At the r2SCAN level, LiUN2 [I41/amd] (at 600 K) shows a size of cubic forces relative to harmonic forces in per cent for classical thermal motion of 18, a four-phonon scattering as a percentage of all scattering of heat-carrying phonons of 7 and a coherences' conductivity κ_C as a percentage of total lattice thermal conductivity of 8.